According to SG4, Ba₃GeO [#140] has a volume of 29.7 Å^3/atom.
At the r2SCAN+rVV10 level, a neutral vanadium antisite on the Sc site in ScVF₆ [#225] (supercell size: 32 atoms) (remark: doubtful: the cells may be in different spin or electronic states, so their differences needn't come from the stated change) shows a density of states within about 0.4 eV of the Fermi energy of 0.433 states/eV per atom.
At the HSEsol level, MgScNiCu (110) [#216] (6.6 Å slab) shows a density of states within about 0.2 eV of the Fermi energy of 0.610 states/eV per atom.
At the HSE06 hybrid DFT level, a neutral Si vacancy in YNiCuSi2 [I-4m2] (25-atom cell, from the pure elements) (remark: doubtful: it includes the strain energy of another functional's geometry) shows a ΔE_f of 2.79 eV.
At the r2SCAN+D3(BJ) level, KBaTa₂O₆ [#139] shows a density of states within about 0.4 eV of the Fermi energy of 0.172 states/eV per atom.
At the HISS level, a neutral B interstitial in La2Pd6B [P-3m1] (27-atom cell) shows a density of states within about 0.4 eV of the Fermi energy of 0.190 states/eV per atom.
According to DFT (PBEsol), Cu₂In₂Sb [#12] has an elastic-constant Debye temperature T_D of 168.8 K.
At the r2SCAN+rVV10 level, Rh₂Ni₃ (001) [#71] (19.2 Å slab) shows a surface energy γ of 2.59 J m-2.
At the r2SCAN+D3(BJ)-ATM level, H_O (site 2 of 5) in Li₄MoO₅ [#2] (substituted fraction x = 1/20) shows a calculated maximum bandgap in the neighbourhood of the Fermi energy of 2.332 eV and a calculated energy separation between the highest filled and lowest empty states of 0.756 eV.
At the HSE06 hybrid DFT level, Au₂Ag (001) [#139] (12.3 Å slab) (remark: doubtful) shows a work function of 4.88 eV.
According to AM05, TiGeO₄ (001) [#14] (7.4 Å slab) (remark: doubtful: it includes the strain energy of another functional's geometry) has a surface energy γ of 1.23 J m-2.
According to r2SCAN+SOC, a neutral Al-on-Cu antisite (site 2 of 2) in Ti2RhPtCu2Al2 [P-4m2] (32-atom cell, from the pure elements) (remark: doubtful: it includes the strain energy of another functional's geometry) has a ΔE_f of -0.19 eV.
According to PET-OMat-S (machine-learned potential), V₂CoNiSi₂ [#166] (remark: doubtful: it relaxed to a cell whose proportions differ from the given one's by over 8%) has a G_VRH of 52.52 GPa, an E_Hill of 142.3 GPa, an elastic constant C11 of 217.3 GPa, an elastic constant C12 of 142.4 GPa, an elastic constant C13 of 130.2 GPa and an elastic constant C33 of 229.1 GPa.
At the HSE06 hybrid DFT level, Pd₈Au (100) [#139] (8.3 Å slab) shows a work function of 4.64 eV.
According to r2SCAN meta-GGA, Ca₄YIn₅ (110) [#123] (5.4 Å slab) has an average nearest-neighbor distance of 3.288 Å, an extent of the slab's atomic coordinates along the surface normal of 3.189 Å and a smallest interatomic separation of 3.223 Å.
At the HSE06 hybrid DFT level, K substituting for Rb in RbBS3 [P21/c] (1 in 8) shows a substitution energy of 0.10 eV.
At the EV93 level, Ni_Cu in Sr₂CuCrO₃S [#129] (doped with 12.5% nickel) (remark: doubtful: the moment doesn't fit the electron count, so bands are partly filled on this k-mesh) shows a net spin magnetisation per cell of 23.81 μ_B and a largest local magnetic moment (spin contribution) of 2.724 μ_B.
According to DFT-LDA, an ultrathin sheet of MoSSe [#58] (3 monolayers) has an ionization potential of 5.43 eV.
At the DFT (PBEsol) level, rock-salt thulium monosulfide (remark: doubtful: the average over energy may be far from the value at the Fermi level itself, and can even change the other way) shows a density of states within about 0.2 eV of the Fermi energy of 4.340 states/eV per atom.
At the SG4 level, Ta₂MoZnGa [#26] (remark: doubtful: the cell and its end members may not have kept one structure) shows a mixing enthalpy with respect to P4/mbm Ta₂MoGa₂ and P4/mbm Ta₂MoZn₂ of -34.76 meV/atom.
According to DFT (PBEsol), IrNi₂ (001) [#139] (5.1 Å slab) (remark: doubtful) has a density of states within about 0.2 eV of the Fermi energy of 1.984 states/eV per atom.
According to r2SCAN meta-GGA, GeSi₃C [#166] has a lattice parameter along the a axis of 3.623 Å, a lattice parameter c of 45.23 Å, a ρ of 3.272 g/cm^3, an average nearest-neighbor distance of 2.112 Å and a smallest interatomic separation of 1.538 Å.
At the r2SCAN meta-GGA level, neutral Inᵢ in indium(I) sulfide [#166] (In-rich environment, 24 atoms per supercell) (remark: doubtful: it includes the strain energy of another functional's geometry) shows a ΔE_f of 1.01 eV.
At the r2SCAN meta-GGA level, the (010) surface of Sc2Ge2Se5 [Cm] (8.2 Å film) shows a calculated minimum direct energy gap of 1.722 eV.